* SiCl2F adsorbed on Si-terminated ZrSi2(021) (axes c < a < b): rev-vdW-DF2 net adsorbate charge (Bader partitioning of the electron density) -0.50 e, ΔΦ_ads at an area of 0.92 nm² per adsorbate 0.11 eV, highest adsorbate normal-mode frequency (harmonic approximation) 847 1/cm
* near-interface N dangling bond back-bonded to two Al and one Ga for Si3N4 on polar Al0.25Ga0.75N faces, 0.8 Å into the Al0.25Ga0.75N from interface 2, the N face, (000-1), of Al0.25Ga0.75N against Si3N4, total charge 0, reaction: N-H + H′2 → N-H′ + HH′: DFT-HSE06 (remark: one path at one site in one model; an end point may not be fully relaxed; not checked against measurements) reactant-state energy measured from the neutral passivated site and a gas-phase H2 molecule at infinite separation 0.41 eV
* gaseous CoOBr2⁺, quintet, rearranged, cation of: dibromooxocobalt: ωB97X-D3(BJ) harmonic frequency 1 of 6 (lowest to highest) 26 1/cm, harmonic frequency 2 of 6 (lowest to highest) 80 1/cm, harmonic frequency 3 of 6 (lowest to highest) 106 1/cm, harmonic frequency 4 of 6 (lowest to highest) 265 1/cm, harmonic frequency 5 of 6 (lowest to highest) 423 1/cm, harmonic frequency 6 of 6 (lowest to highest) 829 1/cm
* gaseous MoMe6, name: hexamethylmolybdenum: binary-encounter-Bethe (BEB) theory on Hartree-Fock orbitals with an ωB97M-V threshold (remark: not checked against measurements; Hartree-Fock's electronic state may differ from DFT's) electron-impact ionization rate constant (Maxwellian EEDF, T_e = 2 eV) 5.8e-16 m³/s, electron-impact ionization rate constant (Maxwellian EEDF, T_e = 3 eV) 4.7e-15 m³/s, electron-impact ionization rate constant (Maxwellian EEDF, T_e = 5 eV) 3.1e-14 m³/s, electron-impact ionization rate constant (Maxwellian EEDF, T_e = 10 eV) 1.6e-13 m³/s
* an N vacancy near the interface of SiO2 on GaN(1-100), 0.5 Å into the GaN from interface 1, total charge +1, reaction: the N vacancy + H2 → 2 H on its cations: HSE06 + transition-state theory with a kT/h prefactor (remark: one path at one site in one model; may include a change elsewhere in the stack; the reactants have a lower arrangement; the start differs between HSE06 and r2SCAN; not checked against measurements) log10(k_f/s⁻¹) with zero-point energy correction at 125 °C 8.7, log10(k_f/s⁻¹) with zero-point energy correction at 400 °C 10.7
* β-Mo2N(001) surface reaction MoF6(ad) + H(ad) → MoF5(ad) + HF(ad) (Mo/N termination): harmonic transition-state theory on r2SCAN+rVV10//rev-vdW-DF2 (remark: the same calculation in rev-vdW-DF2 missed its lab check on barriers; may include the slab's own magnetism; the saddle has no imaginary mode on a rigid slab; a lower path, on which other bonds change too, may exist; a lower minimum than the products' lies just after the saddle) base-10 logarithm of the per-site reverse rate constant in s⁻¹ at 300 °C and unit coverages -8.8
* Mn + Rh system (two neutral atoms in free space), ΔE = E_pair − ΣE_atom, lowest electronic state identified: scalar-relativistic ωB97M-V (remark: not checked against measurements) V(r = 0.25 Å) 11407.2 eV, V(r = 0.3 Å) 7359.7 eV, V(r = 0.35 Å) 4936.3 eV, V(r = 0.4 Å) 3439.5 eV, V(r = 0.45 Å) 2460.0 eV, V(r = 0.5 Å) 1806.7 eV
* free-standing Hf0.5Zr0.5O2 slab (parent phase: polar orthorhombic Pca21, orientation: (011), cation layers: 3), polarization axis c, Hf/Zr/Hf/Zr plane sequence, bare slab, positive and negative faces refer to the as-cut polarization: r2SCAN+rVV10 (remark: not checked against measurements; the film left that phase as it relaxed, and what it became depends on the search) surface excess stress per side of the slab, parallel to the 5.25 Å cell axis (negative if compressive) 0.54 N/m, surface excess stress per side of the slab, at right angles to the 5.25 Å cell axis (negative if compressive) 3.80 N/m, absolute excess shear stress per surface along the 5.25 Å lattice vector 0.57 N/m
* Si-O bond-breaking step in wet etching of Ga silicate by aqueous OH⁻ (cluster model Si(OH)3-OGa(OH)2(H2O)), associative pathway, 3 additional explicit waters, etchant concentration 1 mol/L: ωB97M-V/SMD//B3LYP-D4 (remark: this method missed its lab check; the change with temperature is unreliable; the metal has fewer neighbors than in many solids, so may react far more easily than its film; the metal may hold too few waters; forms with a further bridge, which can be much lower, were left out) Gibbs free energy barrier at 80 °C (largest rise from the reactants or any preceding minimum) 105.6 kJ/mol, log10(k_Eyring/s⁻¹) per bond at 80 °C with 1 mol/L etchant -2.7
* crystalline SrF2 (Fm-3m), etch reaction SrF2(s) + C2H6(g) → SrF(C2H5)(g) + HF(g): r2SCAN+rVV10 overall reaction energy per atom removed 7.54 eV
* β-Si3N4(0001) with 6.0 NH2/nm² and 6.0 NH/nm², band of the rock of CH3 bonded to N (the 3rd highest in wavenumber of 3 such; 4 modes per cell) at the reacting site after the step N-H* + SiMe2(NMe2)2 → N-SiMe(NMe2)2* + CH4, slab model with a cell area of 1.5 nm²: DFT-PBEsol (remark: not checked against measurements; the product may have lower forms) infrared intensity per cell for polarization perpendicular to the surface 4.3 km/mol
* oxygen vacancy near the interface between a HfO2/SiO2 stack and Si0.75Ge0.25(001) strained to the silicon lattice, 0.3 Å into the Si0.75Ge0.25 from interface 1, the upper (001) face of Si0.75Ge0.25 against SiO2, total charge 0, reaction: Si-Si + NH3 → Si-NH2 + H-Si: DFT-r2SCAN (remark: one path at one site in one model; not checked against measurements) forward barrier height 3.75 eV, reverse reaction barrier 1.35 eV, reaction energy ΔE_r (E_FS − E_IS) 2.40 eV
* Ru(0001) (clean surface), reaction Hf(NEtMe)4 → C12H31HfN4* + H* (by C-H scission; Hf(NEtMe)4 = tetrakis(ethylmethylamido)hafnium) at a full inhibitor layer of butylphosphonic acid (bound by BuPO3H2 → PC4H10O3* + ½ H2; 5.7 per nm²), less one molecule per cell,, 1.57 nm² periodic slab model: rev-vdW-DF2//r2SCAN+rVV10 (remark: not checked against measurements; from a constrained structure, not a true saddle; the reference layer relaxed to a lower form) transition-state energy relative to the separated reactants 3.32 eV, ΔE‡ (from the adsorbed state) 3.93 eV, transition-state energy difference between the inhibited and uninhibited surfaces (inhibited − uninhibited, each at its best site) 6.03 eV
* ZnO, N_i, charge 0, Cs symmetry, local vibrational mode: the 2nd highest of 3, an asymmetric Zn-N-Zn stretch: DFT-r2SCAN (remark: its lab check passed, but had no case like this) change in harmonic vibrational frequency on ¹⁵N labelling of the ¹⁴N atom of the defect -20.9 1/cm
* cyclo[CH2CH2CH2CHCH]* -> cyclo[CH2CH2CHCHCH]* + H* on Si-terminated TaSi2(10-12): r2SCAN+rVV10//rev-vdW-DF2 (remark: the same calculation in rev-vdW-DF2 missed its lab check) transition-state energy relative to the adsorbed reactant 0.69 eV, E_TS − E(gas-phase reactant) -0.55 eV
* amorphous InGaZnO4 bearing 6.9 OH per nm², with adsorbed NF3, coverage 0.86 per nm², reacted: split into NOF (with O from the surface, unbound), F (on Ga and Zn) and F (on Ga), 2 F-N bonds opened: HSE06-D3//r2SCAN+rVV10 (remark: not checked against measurements; one small patch, and a learned potential made the glass; the surface is metastable, as it has a lower form; other products may be lower) reaction energy for chemisorption from the gas, with reaction at the surface (negative = exothermic) -4.27 eV
* dissociative ionization of gaseous HfH2F2 into HfHF2 + H⁺ + 2 e⁻ by electron impact: ωB97M-V//ωB97X-D3(BJ) (remark: not checked against measurements) thermochemical reaction threshold ΔE(0 K) 16.91 eV
* Si2ON2 (Cmc21), As on N's site: r2SCAN with HSE06 band edges (remark: the host's gap may be too narrow) ε(1+/0) − E_v 1.02 eV, E_c − ε(1+/0) 5.60 eV
* α-Al2O3 (R-3c), F on O's site, charge -1, atom: Al with 4 O at 1.86 to 2.42 Å and 1 F at 1.91 Å, 1.5 Å from the defect: r2SCAN ΔSCF (remark: such values missed their lab check, which had only other elements) Al 2p core-electron binding energy shift (ΔCEBE) relative to the pristine lattice -1.01 eV, Al 2p BE shift due to initial-state effects, relative to the perfect lattice -0.38 eV, screening contribution to the Al 2p binding-energy shift with respect to the pristine crystal -0.63 eV
* HfO2:Cd (9.38 cat%) in the monoclinic P21/c phase with compensating V_O on 4.69% of sites, stress-free, Hf29Cd3O61 SQS supercell, one configuration: DFT-HSE06 (remark: not checked against measurements) minimum pseudocubic lattice parameter 5.151 Å, length of the middle pseudocubic axis 5.178 Å, longest pseudocubic axis 5.319 Å
* TiN(100) (clean surface), reaction MoOCl4 → MoOCl3* + Cl* at a full inhibitor layer of pyridine (bound by pyridine → C5H4N* + ½ H2; 4.5 per nm²), at a gas pressure of 10 Pa, in a 1.78 nm² simulation cell: transition-state theory on r2SCAN+rVV10 (remark: not checked against measurements; a product has no bond to the surface, and might desorb; each molecule is taken to wait as the bound ion; its electronic state is in doubt; with estimated vibrations) log10 of the back-reaction rate constant in s⁻¹ at 400 °C 7.3
* Au6/W(110), putative global minimum, unreacted with the surface: DFT-PBEsol (remark: the same calculation in r2SCAN+rVV10 missed its lab check; a larger cell may hold a lower, longer shape) binding energy per atom relative to isolated adatoms (positive = bound) 0.10 eV, ΔE for detaching one adatom to infinite separation on the surface 0.19 eV, energy per atom relative to the bulk metal -0.49 eV, E_bind per atom, free-atom reference (positive = stable) 4.22 eV, fragmentation energy into adsorbed clusters of 4 and 2 atoms 0.32 eV, fragmentation energy into adsorbed clusters of 3 and 3 atoms 0.29 eV
* gaseous CoMe, name: methylcobalt: ωB97M-V without VV10//ωB97X-D3(BJ) permanent electric dipole moment 2.06 D
* tetragonal (P42/nmc) Hf0.5Zr0.5O2 with La on 12.5% of the cation sites, Ce on 6.25% of the cation sites and compensating vacancies on 3.12% of the O sites, stress-free, one quasi-random Hf13Zr13La4Ce2O62 cell: DFT (LDA) (remark: not checked against measurements; the tetragonal cell is distorted, and is tetragonal only on average) minimum pseudocubic lattice parameter 5.126 Å, length of the middle pseudocubic axis 5.131 Å, longest pseudocubic axis 5.139 Å
* step c-[CH(SiI)CHCHCHCH](ad) → c-[CH(Si)CHCHCHCH](ad) + I(ad) on the Si-terminated (011) facet of MnP-structured RhSi (b < a < c): harmonic transition-state theory on r2SCAN+rVV10//rev-vdW-DF2 (remark: the same calculation in rev-vdW-DF2 missed its lab check on barriers; the saddle has no imaginary mode on a rigid slab) 200 °C forward rate constant, log10(k/s⁻¹) 7.3, 300 °C forward rate constant, log10(k/s⁻¹) 8.2, 400 °C forward rate constant, log10(k/s⁻¹) 8.8, base-10 logarithm of the per-site reverse rate constant in s⁻¹ at 300 °C and unit coverages 11.6
* P + Se system (two neutral atoms in free space), head-on approach along the lowest potential curve found, at the stated c.m. energy: scalar-relativistic CCSD(T) (remark: not checked against measurements) distance of closest approach at 1000 eV 0.506 Å
* outward diffusion of C at the Al/Sc-terminated Al3Sc(111) surface, 1.1 C atoms/nm², from its most stable site up to 2.15 Å deep to that on the surface: RPBE on rescaled rev-vdW-DF2 geometries (remark: not checked against measurements) ZPE-uncorrected overall barrier 1.14 eV
* aminated monoclinic HfO2(001) (3.8 bridging NH2/nm², 3.8 bridging OH/nm²) after adsorption of 7.6 HF/nm², in-plane supercell area: 1.05 nm2: r2SCAN+rVV10 (remark: a rebuilt layer, which a real surface needn't reach; from a provisional projection; the starting surface has a lower form) mean ICOHP of the intact Hf–O back bonds before modification, for surface Hf bonded to 1 F of the added atoms -4.40 eV, avg. ICOHP (Hf–O back bonds, intact), after modification, surface Hf bound to 1 added F -4.68 eV
* an O vacancy holding one H in amorphous In-Zn oxide (In:Zn = 1:5): HSE06 (relaxed in HSE06) (remark: a learned potential made the glass; not checked against measurements) reaction energy per H for filling the vacancy with H from H2(g), standard deviation over sites (q = 0 empty, q = +1 filled, E_F at CBM) 0.32 eV, reaction energy per H for filling the vacancy with H from H2(g), standard deviation over sites (q = +2 empty, q = +1 filled, E_F at CBM) 0.44 eV
* *Al(CH3)2Cl2 → *Al(CH3)2Cl + *Cl on the Al/Ir-terminated IrAl(110) facet: r2SCAN+rVV10//rev-vdW-DF2 (remark: this method puts whole depositions too far uphill) reaction energy at infinite separation of the adsorbed species -0.51 eV
* one fluorine atom incorporated in delta-phase Ni2Si at the silicon lattice site 3.1 Å below the (100) surface terminated by nickel, axis convention b < a < c: r2SCAN+rVV10 on rescaled rev-vdW-DF2 geometries (remark: the same calculation in rev-vdW-DF2 missed its lab check on pure metals) E_segr from a like site at 3.5 Å depth to this site (negative if exothermic) 0.19 eV
* Rh adatom on bare TiC(100): RPBE (remark: the same calculation in r2SCAN+rVV10 missed its lab check on metal adatoms) adsorption energy relative to the free atom (negative = bound) -3.634 eV